DFT results

| Crystal | Symmetry | Theory | Remark | Maximum zone-center phonon frequency (no LO-TO splitting) [cm⁻¹] |
|---|---|---|---|---|
| ordered Sn0.2Ge0.4Si0.4 | Imm2 | r2SCAN meta-GGA | without LO-TO splitting | 452 |
| BeCdSi2P4 | I-4 | PET-OMAD-S (machine-learned potential) | without LO-TO splitting | 537 |